First-principles data

* tetragonal Sr$_2$Pd$_7$ZnP$_3$ in I-4m2, no. 119: r2SCAN wavelength of the reflectance dip 650 nm, dip reflectance 48 %
* orthorhombic Ag$_2$PSe$_4$ in Cmcm, no. 63: r2SCAN wavelength of the reflectance dip 730 nm, dip reflectance 15 %
* quaternary Heusler CrFeCoGa in F-43m, no. 216: r2SCAN wavelength of the reflectance dip 430 nm, dip reflectance 42 %
* hexagonal Au$_2$HfAl in P6$_3$/mmc, no. 194: r2SCAN wavelength of the reflectance dip 450 nm, dip reflectance 42 %